At the v2-sregTM level, a (100)-oriented surface of barium palladium gallium antimonide (BaPd₂GaSb) (space group P4/nmm, #129) (d_slab = 4.6 Å) shows a theoretical energy gap of 0.00 eV. At the HSE level, hafnium zirconium nitride (Hf₂ZrN) (space group Pnna, #52) shows a theoretical energy gap of 0.00 eV. According to LDA, Ba₃SrCa₂Pd₃Ag₃ (space group C2, #5) has a theoretical energy gap of 0.00 eV. At the HISS level, Ca6S5 (space group C2/m) shows a theoretical energy gap of 1.09 eV. According to HSE, the Mg-Pd-Sn compound Mg₂Pd₃Sn₃ (space group P6₃/mcm, #193) has a theoretical energy gap of 0.00 eV. According to HSE, the (10-10) surface of LaZrPd2Sb2 (space group P-3m1) (7.9 Å film) has a theoretical energy gap of 0.00 eV. At the HSE level, gallium scandium nitride (Ga₅ScN₆) (space group Pmm2, #25) shows a theoretical energy gap of 3.23 eV. At the HSE level, the Au-Zn-Al compound Au₂Zn₂Al (space group Cmc2₁, #36) shows a theoretical energy gap of 0.00 eV. According to GGA-PBEsol, Sr2GaSiN (space group P21/m) has a theoretical energy gap of 0.00 eV. According to r2SCAN+D3(BJ), a sheet of Sb₆S₄Te₅ (space group C2/m, #12) (2 monolayers) has a theoretical energy gap of 0.66 eV. According to r2SCAN+rVV10, the V-W-Mn compound V₄W₃Mn (space group P4/mmm, #123) has a theoretical energy gap of 0.00 eV. At the HSE level, a (001) film of Hf-Pt-Au compound Hf₂PtAu (thickness ≈ 13 Å, indices referred to the ordered cell, Ti substituted for the outermost Hf) shows a theoretical energy gap of 0.00 eV.